Computed values

HSEsol run on RaMgPH (P3m1), +1% biaxial strain in the (0001) plane finished: calculated band gap = 2.6 eV